Simulation summary

compound	space group	system	functional	remark	result
amorphous multicomponent oxide with In, Ga and Zn cations in a mole ratio of 1:4:1	-	H atom (neighbours Ga at 1.60 Å (which has 4 O), Ga at 2.09 Å (4 O); nearest O at 2.40 and 2.50 Å) at an O vacancy holding one H (charge +1; as H on metal; the missing O was bonded to 3 Ga; nearest metals Ga at 1.8 Å, Ga at 2.0 Å, Ga at 2.2 Å, Ga at 3.1 Å and Zn at 3.1 Å)	r²SCAN	such values missed their lab check, which had only other elements; a learned potential made the glass	²H quadrupole coupling C_Q (eQV_zz/h) 0.079 MHz; asymmetry parameter η of the electric field gradient tensor 0.10
Me-amd transfer from adsorbed Al(CH₃CH(CH₂)CH₃)2(Me-amd) to the Al/Sc-terminated Al₃Sc(111) surface (leaving adsorbed Al(CH₃CH(CH₂)CH₃)2)	-	Me-amd: N,N'-dimethylacetamidinate	rev-vdW-DF2	this method puts whole depositions too far uphill	reaction energy for separately adsorbed reactants and products -0.39 eV
RuAl	Pm-3m	Ag on Al's site	optB86b-vdW on r2SCAN geometries	not checked against measurements	dissolution energy of Ag with elemental bulk Ag and Al as reference states 3.27 eV
gas-phase reaction W(NtBu)2(OiPr)2 → W(NtBu)2(OH)(OiPr) + propene	-	-	r2SCAN-D4//PBE0-D3(BJ)	not checked against measurements	enthalpy of activation, ΔH‡, at T = 298 K for one step 225.7 kJ/mol
the gas-phase dissociative electron attachment e⁻ + Rh(OMe)3 → Rh(OMe)2⁻ (rearranged) + OCH3	-	-	B2GP-PLYP-D3(BJ)//ωB97X-D3(BJ)	not checked against measurements	thermodynamic energy threshold E_thr at 0 K 0.69 eV
amorphous Al₂O₃ with a surface OH density of 7.2 nm⁻²	-	C atom (bonded to 2 H, N and C; one of 2 alike) of intact adsorbed HNEt2, 0.90 nm⁻² coverage	r2SCAN on r2SCAN+rVV10 geometries	one small patch, and a learned potential made the glass; the surface is metastable, as it has a lower form	Bader effective charge of carbon in the ground state 0.32 e; net Bader charge of the core-ionized carbon atom, core-hole charge included -0.78 e; number of electrons gained by the adsorbate on core-hole formation from Bader analysis, which overestimates the charge transfer 0.09; difference between the highest and lowest initial-state C 1s shifts of like atoms 0.13 eV
N on Si's site near the interface of HfO2/SiO2 on Si0.75Ge0.25(001) strained to Si	-	2.7 Å into the Si0.75Ge0.25 from interface 1, the upper (001) face of Si0.75Ge0.25 against SiO2	HSE06	one site in one model; shallow levels aren't counted	stable charge state at the VBM of Si₀.₇₅Ge₀.₂₅ 0.00 e; stable defect charge state at E_F = E_C of Si₀.₇₅Ge₀.₂₅ -1 e
TiSi₂	Cmcm, orthorhombic	point defect Co_Ti	PBEsol + defect scattering theory	not checked against measurements	Tr(Δρ_0)/(3c) (c → 0) 116 μΩ cm per at.%